formula & symmetry & case & functional & remark & result \\
\hline
4H-carborundum & - & carbon-site germanium (GeC), on the 2b site with 4 Si neighbours at a mean 1.88 Å, with the pure elements as reservoirs & r2SCAN with HSE06 band edges & not converged with the cell's size; not checked against measurements & formation energy with the Fermi level at midgap 4.69 eV; most stable charge state with the Fermi level at midgap 0.00 e \\
wurtzite aluminium nitride & - & titanium interstitial defect (Ti$_{\mathrm{i}}$), with the pure elements as reservoirs & r2SCAN with HSE06 band edges & a lower state may be missing; not checked against measurements & formation energy with the Fermi level at midgap 5.74 eV; most stable charge state with the Fermi level at midgap 2 e \\
rhombohedral germanium(II) telluride & - & zinc interstitial defect (Zn$_{\mathrm{i}}$), with the pure elements as reservoirs & rev-vdW-DF2 with HSE06 band edges & a lower state may be missing; not checked against measurements & formation energy with the Fermi level at midgap 1.46 eV; most stable charge state with the Fermi level at midgap 2 e \\
cristobalite-like germanium(IV) selenide & I$\bar{4}$2d & germanium-site tantalum (TaGe), with the pure elements as reservoirs & DFT-HSE06 & a hybrid suits this metal reservoir poorly; not checked against measurements & formation energy with the Fermi level at midgap -0.32 eV; most stable charge state with the Fermi level at midgap 0.00 e; charge-state +1 formation energy (E$_{F}$ at the VB maximum) -1.42 eV; charge-state 0 formation energy (E$_{F}$ at the VB maximum) -0.32 eV; charge-state -1 formation energy (E$_{F}$ at the VB maximum) 1.40 eV; charge-state -2 formation energy (E$_{F}$ at the VB maximum) 3.27 eV \\
2H-molybdenum(IV) telluride & - & carbon interstitial defect (C$_{\mathrm{i}}$), with the pure elements as reservoirs & r2SCAN+rVV10 with HSE06 band edges & a lower state may be missing; not checked against measurements & formation energy with the Fermi level at midgap 2.69 eV; most stable charge state with the Fermi level at midgap 0.00 e \\
ordered Ge$_{0.25}$Si$_{0.75}$ & P$\bar{4}$m2 & copper interstitial defect (Cu$_{\mathrm{i}}$), an ordered alloy, with the pure elements as reservoirs & DFT-HSE06 & a lower state may be missing; not checked against measurements & formation energy with the Fermi level at midgap 1.33 eV; most stable charge state with the Fermi level at midgap 1 e; charge-state +1 formation energy (E$_{F}$ at the VB maximum) 0.87 eV; charge-state 0 formation energy (E$_{F}$ at the VB maximum) 1.64 eV \\
diamond cubic elemental silicon & Fd$\bar{3}$m & substitutional rhenium impurity (ReSi), with the pure elements as reservoirs & rev-vdW-DF2 with HSE06 band edges & not checked against measurements & formation energy with the Fermi level at midgap 2.82 eV; most stable charge state with the Fermi level at midgap -1 e \\
wurtzite indium mononitride & - & nitrogen-site sulfur (SN), with the pure elements as reservoirs & r2SCAN with HSE06 band edges & an unsure finite-size correction; not converged with the cell's size; not checked against measurements & formation energy with the Fermi level at midgap -1.87 eV; most stable charge state with the Fermi level at midgap 1 e \\
alpha-SnO & P4/nmm & interstitial Ru, with the pure elements as reservoirs & r2SCAN+rVV10 with HSE06 band edges & an unsure finite-size correction; a lower state may be missing; not checked against measurements & formation energy with the Fermi level at midgap 3.15 eV; most stable charge state with the Fermi level at midgap 2 e \\
zinc-blende ZnSe & F$\bar{4}$3m & sodium interstitial defect (Na$_{\mathrm{i}}$), with the pure elements as reservoirs & r2SCAN with HSE06 band edges & a lower state may be missing; not checked against measurements & formation energy with the Fermi level at midgap -0.21 eV; most stable charge state with the Fermi level at midgap 1 e \\
ZB indium monophosphide & - & indium-site zinc (ZnIn), with the pure elements as reservoirs & DFT-HSE06 & not checked against measurements & formation energy with the Fermi level at midgap 0.38 eV; most stable charge state with the Fermi level at midgap -1 e; charge-state -1 formation energy (E$_{F}$ at the VB maximum) 1.08 eV \\
α-diarsenic triselenide & - & tungsten interstitial defect (W$_{\mathrm{i}}$), with the pure elements as reservoirs & rev-vdW-DF2 with HSE06 band edges & a lower state may be missing; not checked against measurements & formation energy with the Fermi level at midgap 1.61 eV; most stable charge state with the Fermi level at midgap 0.00 e \\
cubic dysprosium sesquioxide & - & dysprosium-site hafnium (HfDy), on the 8a site with 6 O neighbours at a mean 2.28 Å, with the pure elements as reservoirs & rev-vdW-DF2 with HSE06 band edges & a lower state may be missing; the guest's 4f shell is frozen; not checked against measurements & formation energy with the Fermi level at midgap -0.88 eV; most stable charge state with the Fermi level at midgap 1 e \\
ordered Hf$_{0.5}$Zr$_{0.5}$O$_{2}$ & Cmmm & zirconium-site yttrium (YZr), with the pure elements as reservoirs & rev-vdW-DF2 with HSE06 band edges & not checked against measurements & formation energy with the Fermi level at midgap 0.58 eV; most stable charge state with the Fermi level at midgap -1 e \\
corundum-type gallium sesquioxide & - & gallium-site silver (AgGa), with the pure elements as reservoirs & r2SCAN with HSE06 band edges & not checked against measurements & formation energy with the Fermi level at midgap 6.25 eV; most stable charge state with the Fermi level at midgap 0.00 e \\
B-Nb2O5 & C2/c & Ru on Nb's site, with the pure elements as reservoirs & rev-vdW-DF2 with HSE06 band edges & not checked against measurements & formation energy with the Fermi level at midgap 7.00 eV; most stable charge state with the Fermi level at midgap 0.00 e \\
ordered Ga$_{0.125}$Al$_{0.875}$N & Cm & gallium-site arsenic (AsGa), an ordered alloy, with the pure elements as reservoirs & rev-vdW-DF2 with HSE06 band edges & not checked against measurements & formation energy with the Fermi level at midgap 3.51 eV; most stable charge state with the Fermi level at midgap 2 e \\
baddeleyite (zirconium(IV) oxide) & - & oxygen-site fluorine (FO), on the 4e site with 3 Zr + 1 O neighbours at a mean 2.21 Å, with the pure elements as reservoirs & r2SCAN with HSE06 band edges & not checked against measurements & formation energy with the Fermi level at midgap -1.21 eV; most stable charge state with the Fermi level at midgap 1 e \\
Zn2SnO4 & P4122 & Si on Zn's site, on the 4c site with 4 O neighbours at a mean 1.99 Å, with the pure elements as reservoirs & rev-vdW-DF2 with HSE06 band edges & not checked against measurements & formation energy with the Fermi level at midgap -4.25 eV; most stable charge state with the Fermi level at midgap 2 e \\
rhombohedral yttrium oxide fluoride & - & nitrogen interstitial defect (N$_{\mathrm{i}}$), with the pure elements as reservoirs & rev-vdW-DF2 with HSE06 band edges & a lower state may be missing; not checked against measurements & formation energy with the Fermi level at midgap 3.95 eV; most stable charge state with the Fermi level at midgap -1 e \\
In4AsP3 & P-43m & B on P's site, an ordered alloy, with the pure elements as reservoirs & DFT-HSE06 & not checked against measurements & formation energy with the Fermi level at midgap 3.59 eV; most stable charge state with the Fermi level at midgap -2 e; charge-state -1 formation energy (E$_{F}$ at the VB maximum) 4.22 eV; charge-state -2 formation energy (E$_{F}$ at the VB maximum) 4.74 eV \\
3R-indium(II) selenide & - & sodium interstitial defect (Na$_{\mathrm{i}}$), with the pure elements as reservoirs & DFT-HSE06 & a lower state may be missing; not checked against measurements & formation energy with the Fermi level at midgap -1.16 eV; most stable charge state with the Fermi level at midgap 1 e; charge-state +1 formation energy (E$_{F}$ at the VB maximum) -1.74 eV \\
hafnium(IV) silicate & I4$_{1}$/amd & silicon-site aluminum (AlSi), with the pure elements as reservoirs & DFT-HSE06 & not checked against measurements & formation energy with the Fermi level at midgap 0.45 eV; most stable charge state with the Fermi level at midgap -1 e; charge-state 0 formation energy (E$_{F}$ at the VB maximum) 3.36 eV; charge-state -1 formation energy (E$_{F}$ at the VB maximum) 4.06 eV \\
cubic scandium sesquioxide & Ia$\bar{3}$ & scandium-site aluminum (AlSc), on the 8a site with 6 O neighbours at a mean 2.12 Å, with the pure elements as reservoirs & r2SCAN with HSE06 band edges & not checked against measurements & formation energy with the Fermi level at midgap 2.02 eV; most stable charge state with the Fermi level at midgap 0.00 e \\
ordered In$_{0.75}$Al$_{0.25}$As & P$\bar{4}$3m & aluminum-site titanium (TiAl), an ordered alloy, with the pure elements as reservoirs & DFT-HSE06 & a hybrid suits this metal reservoir poorly; not checked against measurements & formation energy with the Fermi level at midgap 0.37 eV; most stable charge state with the Fermi level at midgap 0.00 e; charge-state +1 formation energy (E$_{F}$ at the VB maximum) -0.10 eV; charge-state 0 formation energy (E$_{F}$ at the VB maximum) 0.37 eV \\
alpha-Al2O3 & R-3c & Si on O's site, with the pure elements as reservoirs & rev-vdW-DF2 with HSE06 band edges & an unsure finite-size correction; not checked against measurements & formation energy with the Fermi level at midgap 11.75 eV; most stable charge state with the Fermi level at midgap 4 e \\
tetragonal lead(II) titanate & P4mm & titanium-site niobium (NbTi), with the pure elements as reservoirs & DFT-HSE06 & a hybrid suits this metal reservoir poorly; not checked against measurements & formation energy with the Fermi level at midgap 0.75 eV; most stable charge state with the Fermi level at midgap 1 e; charge-state +1 formation energy (E$_{F}$ at the VB maximum) -0.82 eV; charge-state 0 formation energy (E$_{F}$ at the VB maximum) 1.99 eV \\
CuAu-ordered Ga$_{0.5}$Al$_{0.5}$As & - & aluminum-site silicon (SiAl), an ordered alloy, with the pure elements as reservoirs & rev-vdW-DF2 with HSE06 band edges & not checked against measurements & formation energy with the Fermi level at midgap 1.20 eV; most stable charge state with the Fermi level at midgap 1 e \\
α-trisilicon tetranitride & - & silicon-site boron (BSi), on the 6c site with 4 N neighbours at a mean 1.73 Å, with the pure elements as reservoirs & rev-vdW-DF2 with HSE06 band edges & not checked against measurements & formation energy with the Fermi level at midgap 0.62 eV; most stable charge state with the Fermi level at midgap -1 e \\
GeAsSe & Pnna & S on Se's site, with the pure elements as reservoirs & r2SCAN+rVV10 with HSE06 band edges & not checked against measurements & formation energy with the Fermi level at midgap -0.14 eV; most stable charge state with the Fermi level at midgap 0.00 e \\
tetragonal rutile tin(IV) oxide & - & tungsten interstitial defect (W$_{\mathrm{i}}$), with the pure elements as reservoirs & rev-vdW-DF2 with HSE06 band edges & a lower state may be missing; an unsure finite-size correction; not checked against measurements & formation energy with the Fermi level at midgap -0.27 eV; most stable charge state with the Fermi level at midgap 4 e \\
zinc-blende aluminum monophosphide & F$\bar{4}$3m & aluminum-site gallium (GaAl), with the pure elements as reservoirs & r2SCAN with HSE06 band edges & not checked against measurements & formation energy with the Fermi level at midgap 0.47 eV; most stable charge state with the Fermi level at midgap 0.00 e \\